Computed values

MACE-MPA-0 (machine-learned potential) run on ZrTiSi2 (Cmmm) finished: frequency of the lowest Γ-point optical mode (negative values denote imaginary frequencies) = 61.46 cm-1
PBEsol run on TlH2F (P4/mmm) finished: formation energy = -0.32 eV/atom
PBE run on GaAl2P3 (Imm2) finished: lattice parameter a = 3.894 Å, lattice constant b = 11.68 Å, lattice parameter c = 5.504 Å, mass density = 2.873 g/cm^3, mean nearest-neighbour (NN) spacing = 2.383 Å
PET-MAD-S 1.6 (machine-learned potential) run on W2MoSi6 (C222), +0.5% biaxial strain in the (010) plane finished: E_strain = 0.892 meV/atom, average in-plane stress (tensile positive) = 2.205 GPa
PBEsol run on RbInH4 (I-4m2), lattice fixed to that of RbGaH4 (remark: doubtful) finished: calculated energy band gap = 3.27 eV
HSE06@PBE run on calcite-type AlBO3 (R-3c), (0001) biaxial strain, ε_∥ = +3%, ε_⊥ = 0 finished: calculated E_g^dir = 7.612 eV
r2SCAN run on Li8HfO6 (R-3), at 2.5 GPa finished: V/N = 8.5 Å3/atom
rigid-ion Morse (force field) run on MgZnO2 (P3m1), -1% biaxial strain in the (10-10) plane finished: V/N = 11.8 Å3/atom
PBE run on MgZn3O4 (Amm2) finished: lattice parameter a = 3.295 Å, lattice constant b = 7.928 Å, lattice parameter c = 7.903 Å, mass density = 4.576 g/cm^3, mean nearest-neighbour (NN) spacing = 1.971 Å, minimum distance from Zn to its nearest neighbors = 1.967 Å
PBEsol run on WMoO6 (P4mm), -2% equibiaxial strain in (001) finished: E_strain = 13.93 meV/atom, average in-plane stress (tensile positive) = -7.673 GPa
rev-vdW-DF2 run on ZrSe2 (P-3m1), at p = 3 GPa finished: electronic DOS in a window of about ±0.2 eV centered on the Fermi energy = 0.115 states/eV per atom
MACE-MPA-0+D3(BJ) (machine-learned potential) run on AgH4AsO4 (P2/m) finished: K_0 = 43 GPa